{"compound": "orthorhombic GaB₄N₃P₂", "space_group": "#44", "method": "vdW-DF-cx", "volume [A^3/atom]": 9}
{"compound": "hexagonal AsSeBr", "space_group": "#186", "method": "PBEsol+D3(BJ)", "computed smallest valence-to-conduction band gap at the same k-point [eV]": 1.022}
{"compound": "tetragonal Cs₂CaI₄", "space_group": "#139", "system": "biaxially strained by +1.6% in the (001) plane, cell otherwise fixed", "method": "DFT (PBEsol)", "computed smallest valence-to-conduction band gap at the same k-point [eV]": 3.759}
{"compound": "NiAs-type AuSn", "system": "uniaxially strained by +1% along [112̄0], zero transverse strain", "method": "HSE06 hybrid DFT", "computed band-gap energy [eV]": 0.0, "lab value": "unstrained AuSn (B8_1, P63/mmc): band gap = 0 eV (a metal, no gap)"}